| compound | space group | theory | calculated bandgap energy [eV] |
|---|---|---|---|
| Na2SnF6 | P42/mnm | HSE | 7.67 |
| Cd2Fe3O8 | C2 | r²SCAN | 0.30 |
| Bi₂O₆TiZn | Amm2 | HSE06+D3 | 3.83 |
| CsHgNaTe₂ | I4̄m2 | HSE | 1.13 |
| Br₃PbRb | P1̄ | HSE | 3.93 |
| Ba3GaGeH5 | R3m | HSE | 1.18 |
| Cs2RbCl3 | Immm | DD-r2SCANH with spin-orbit coupling | 8.42 |
| As₄AuRbSi₄ | P2/m | HSE | 0.77 |
| AgBS₂ | I4̄2d | HSE | 3.01 |
| BaPdSr₆ | I4/m | r²SCAN | 0.00 |
| AgCu₂S₂Tl | C2/m | HSE | 0.91 |
| NBrCl4 | R3m | r2SCAN+D4 | 2.06 |
| AgC₄Rb₃ | R3̄m | DD-RSH-CAM with spin-orbit coupling | 5.87 |
| CuMoI4 | Pmc21 | HSE06+D3 | 2.07 |
| ScNiAl4Si2 | R-3m | r²SCAN | 0.00 |
| TiNbCSe | Pnma | GGA-PBE | 0.00 |